DFT results

When Pt on Ge's site in diamond-cubic Ge (Fd-3m) (at the measured lattice, charge -1, spin 1/2, about Cs symmetry, nucleus: Ge with 4 Ge at 2.45 Å, 6.2 Å from the atom with the most spin, mean of 2 alike) is calculated with HSE06 (remark: sensitive to the k-mesh), the net spin on the atom (in its Voronoi cell) is 0.035 electrons, the net s spin on the atom (in its PAW sphere) is 0.004 electrons, the net p spin on the atom (in its PAW sphere) is 0.019 electrons and the net d spin on the atom (in its PAW sphere) is 0.001 electrons. We ran r²SCAN+rVV10 on the etch step *Al + *NH2 + HCl(g) → *Al-Cl + NH3(g) (HCl turning NH2 into NH3; once the site has reacted with 1 HCl) on (NH₂ + H)/AlN(101̄0) (1 NH₂ per top Al site, 1 H per top N site) (0.93 nm² surface cell) (remark: not checked against measurements; includes the relief of any strain from the step before; no saddle was found) and found that its activation barrier (from the adsorbed state) is 3.01 eV. We ran HISS on a defect pair of a vacancy on the Si sublattice and the H interstitial in beta-silicon nitride (P6₃/m) (total magnetic moment 1 μB for q = -2 and 0 μB for q = -3) (remark: one charge is never the lowest (negative U); such barriers missed their lab check, and real ones can be far lower) and found that its classical capture barrier from the configuration-coordinate curves (electron capture at charge -2) is 1.88 eV, its Marcus capture barrier (electron capture at charge -2) is 2.02 eV and its Marcus capture barrier (hole capture at charge -3) is 0.88 eV. We ran rev-vdW-DF2 on substitutional Ir at a site 0.3 Å below the Ru(101̄1) surface and found that its height of Ir above the clean surface's top atoms is -0.28 Å, its displacement of Ir from the lattice site is 0.02 Å, its distance from Ir to the nearest Ru is 2.63 Å, its Bader charge of Ir is -0.38 e and its largest displacement of a host atom is 0.02 Å. We ran RPBE//rev-vdW-DF2 on the reaction CH3CHI* → CH2CHI* + H* on Cu(111) (remark: not checked against measurements) and found that its reaction energy (each species adsorbed separately) is 0.54 eV. When a defect pair of an Al substitutional on Zr and the H interstitial in ordered Hf₀.₅Zr₀.₅O₂ (Pc) (total magnetic moment 0 μB for q = 0 and 1 μB for q = -1) is calculated with HSE06 (remark: one charge is never the lowest (negative U); such energies were too low in their lab check), the vertical photoionization energy (electron release from charge -1) is 1.33 eV. We ran HSE06 on a Ge dangling bond (backed by two Si and one Ge) with N in place of the Ge near the interface of SiO2 on relaxed Si0.5Ge0.5(001) (d_int = 0.9 Å (in Si₀.₅Ge₀.₅, from interface #1)) (remark: one site in one model; this method missed its lab check) and found that its isotropic Ge-73 hyperfine coupling of the atom with the most spin (charge state -1) is -268.3 MHz. When Pd on Mo's site in 3R-MoS2 (R3m) is calculated with r²SCAN+rVV10 with HSE06 band edges (remark: a lower state may be missing), the zero phonon line (electron capture at charge 0) is 0.78 eV, the relaxation energy (electron capture at charge 0) is 0.03 eV and the emission width at 300 K (electron capture at charge 0) is 0.09 eV. We ran PBEsol on the band of the umbrella of CH3 bonded to two Rh (one mode per cell) at the reacting site after the step OMe* → O* + CH3* (earlier: OMe is adsorbed alone) on bare Rh(111) surface (cell area 1.0 nm²) (remark: not checked against measurements; the product may have lower forms) and found that its infrared intensity (per cell, field normal to the surface) is 6.3 km/mol. We ran r²SCAN+rVV10 on polar orthorhombic (Pca21) HfO₂ with Al on 6.25% of the cation sites and W on 3.12% of the cation sites (fully relaxed, single Hf₂₉Al₂WO₆₄ SQS) and found that its mean static permittivity (at fixed strain) is 22.3, its static permittivity along the long axis a (at fixed strain) is 18.6, its static permittivity along b (at fixed strain) is 24.4 and its static permittivity along the polar axis c (at fixed strain) is 24.0. We ran HSE06 on r²SCAN geometries on an O atom (bonded to 4 In; 3.37 Å from the defect) at an O vacancy holding one H (charge +1; as H on metal; the missing O was bonded to 3 In and 1 Ga; nearest metals In at 2.2 Å, In at 2.2 Å, In at 2.2 Å, Ga at 2.3 Å and Ga at 4.0 Å) in amorphous In-Ga-O with In:Ga = 2:1 (remark: such values missed their lab check; a learned potential made the glass) and found that its quadrupole coupling C_Q of ¹⁷O is -1.83 MHz. When a defect pair of a substitutional B impurity and the H interstitial in cubic diamond (carbon) (total magnetic moment 1 μB for q = -1 and 0 μB for q = -2) is calculated with r2SCAN (remark: the pair isn't bound at some charges; one charge would lose its carrier to a band; such barriers missed their lab check, and real ones can be far lower), the classical capture barrier from the configuration-coordinate curves (electron capture at charge -1) is 0.07 eV and the Marcus capture barrier (electron capture at charge -1) is 0.07 eV. We ran PBEsol ΔSCF on r²SCAN+rVV10 geometries on a C atom (in C5CrO5; bonded to O and Cr; C-O 1.15 Å, C-Cr 1.83 Å) of the adsorbed product of the step Cr(CO)6 → Cr(CO)5* + CO on silanol-terminated SiO₂ (α-cristobalite, (101) face) with 4.9 single ≡Si–OH sites per nm² (coverage 0.61 × 10¹⁴ cm⁻²) (remark: not checked against measurements; the product may have lower forms; less sure, as electrons probably drifted into a level that the hole pulls down) and found that its core-level C 1s binding-energy shift (relative to C bonded to O and Cr in gaseous Cr(CO)6) is -1.59 eV. When one Cs atom on free-standing monolayer 1H-MoS2 with Re in place of one Mo is calculated with r²SCAN+rVV10 (remark: this method missed its lab check), the binding energy (at its deepest site, against the free atom, positive if bound) is 2.19 eV, the energy relative to the free atom (at the transition state for passing through) is 11.34 eV, the energy relative to bulk Cs (at its deepest site) is -1.41 eV, the energy relative to bulk Cs (at the transition state for passing through) is 12.12 eV, the energy relative to an adatom on the pristine sheet (at its deepest site) is -0.01 eV and the energy relative to an adatom on the pristine sheet (at the transition state for passing through) is 13.52 eV. We ran RPBE on rescaled r²SCAN geometries on an additional F atom in a-W₄N (individual cell, highest-lying saddle on the easiest path for long-range transport, W at 2.03, 2.05, 2.38 Å, zero-point vibrational energy omitted) (remark: not checked against measurements; the glass itself settled at a site, which makes this unsure; a most stable site has a host atom moved to another place, and a lower one may have been missed; for H in metallic glasses such barriers are mostly above the measured ones; a learned potential made the glass) and found that its activation energy of diffusion is 2.14 eV. We ran HSE06 ΔSCF on r²SCAN+rVV10 geometries on a C atom (in C6H18N3Zr; bonded to 3 H and N; one of 6 alike) of the adsorbed product of the step Zr(NMe2)4 → Zr(NMe2)3* + NMe2* on bare, unpassivated (1̄11) surface of the monoclinic polymorph of HfO₂ (coverage 0.76 × 10¹⁴ cm⁻²) (remark: its lab check passed, but had no case like this; the product may have lower forms) and found that its core-level C 1s binding energy (from the vacuum level of the adsorbate-free surface, calibrated to one measured line) is 290.81 eV.